DFT results

* triclinic C12H11HgI2N3O2 (P-1, no. 2): r²SCAN+rVV10 calculated SOC-corrected minimum direct gap 1.95 eV
* K2Pb2TeS2 (C2/m): r²SCAN+rVV10 calculated SOC-corrected minimum direct gap 0.65 eV
* monoclinic CdHfSiO5 (C2/c, no. 15): DFT-r2SCAN calculated SOC-corrected minimum direct gap 3.60 eV
* Tl2Sn(PO4)2 (P-3): DFT-r2SCAN calculated SOC-corrected minimum direct gap 4.12 eV
* orthorhombic MgHfN2 (Pnma, no. 62): DFT-r2SCAN calculated SOC-corrected minimum direct gap 2.05 eV
* Cs6K3AlSb4 (P63/mmc): r²SCAN+rVV10 calculated SOC-corrected minimum direct gap 1.08 eV
* monoclinic Ba2SrSnSe4 (P2/m, no. 10): r²SCAN+rVV10 calculated SOC-corrected minimum direct gap 2.07 eV
* monoclinic CaTeO4 (P2_1/c, no. 14): DFT-r2SCAN calculated SOC-corrected minimum direct gap 2.59 eV
* monoclinic Tl4ZnCl6 (Cc, no. 9): r²SCAN+rVV10 calculated SOC-corrected minimum direct gap 3.30 eV
* monoclinic Li2MgHfSe4 (P2/m, no. 10): DFT-r2SCAN calculated SOC-corrected minimum direct gap 0.98 eV
* C18H42O2OsP2 (P-1): r²SCAN+rVV10 calculated SOC-corrected minimum direct gap 2.28 eV
* Cu6I5Cl (P3m1): r²SCAN+rVV10 calculated SOC-corrected minimum direct gap 1.23 eV
* triclinic C24H16Cl4I2N4O4Ru2 (P-1, no. 2): r²SCAN+rVV10 calculated SOC-corrected minimum direct gap 2.24 eV
* monoclinic Ca6Sb3As (P2_1/c, no. 14): r²SCAN+rVV10 calculated SOC-corrected minimum direct gap 1.21 eV
* orthorhombic KBiHg2F8 (Pmmm, no. 47): DFT-r2SCAN calculated SOC-corrected minimum direct gap 3.19 eV
* monoclinic LaSnTe3 (C2/m, no. 12): r²SCAN+rVV10 calculated SOC-corrected minimum direct gap 0.25 eV
* Hg3SnO2F6 (P-3m1): r²SCAN+rVV10 calculated SOC-corrected minimum direct gap 2.19 eV
* cubic Ca4Sb6O19 (I23, no. 197): DFT-r2SCAN calculated SOC-corrected minimum direct gap 3.13 eV
* InSn4As5 (R3m): r²SCAN+rVV10 calculated SOC-corrected minimum direct gap 0.45 eV
* triclinic C18H11O7PRe2 (P-1, no. 2): r²SCAN+rVV10 calculated SOC-corrected minimum direct gap 2.70 eV
* tetragonal Ac3MoN5 (I4/mcm, no. 140): DFT-r2SCAN calculated SOC-corrected minimum direct gap 0.85 eV
* orthorhombic Rb2Ag2HfTe4 (C222, no. 21): r²SCAN+rVV10 calculated SOC-corrected minimum direct gap 1.87 eV
* orthorhombic NaLi2AuO2 (Pnnm, no. 58): DFT-r2SCAN calculated SOC-corrected minimum direct gap 2.75 eV
* monoclinic PbCd2ZnF8 (P2/m, no. 10): DFT-r2SCAN calculated SOC-corrected minimum direct gap 4.09 eV
* rhombohedral Rb3SnBr6 (R-3, no. 148): r²SCAN+rVV10 calculated SOC-corrected minimum direct gap 0.72 eV
* orthorhombic Na2TlBr5 (Cmcm, no. 63): r²SCAN+rVV10 calculated SOC-corrected minimum direct gap 1.15 eV
* triclinic Na6U2Mo4O21 (P-1, no. 2): DFT-r2SCAN calculated SOC-corrected minimum direct gap 2.13 eV
* orthorhombic K3TaPo2Se2 (Fmm2, no. 42): r²SCAN+rVV10 calculated SOC-corrected minimum direct gap 1.21 eV
* monoclinic YAuSnTe3 (P2_1/m, no. 11): r²SCAN+rVV10 calculated SOC-corrected minimum direct gap 0.99 eV
* triclinic C10H17N3PbS2 (P-1, no. 2): r²SCAN+rVV10 calculated SOC-corrected minimum direct gap 2.16 eV
* HgTl4OSe (P21/m): r²SCAN+rVV10 calculated SOC-corrected minimum direct gap 0.77 eV
* PaO(AsO4) (C2/c): DFT-r2SCAN calculated SOC-corrected minimum direct gap 3.20 eV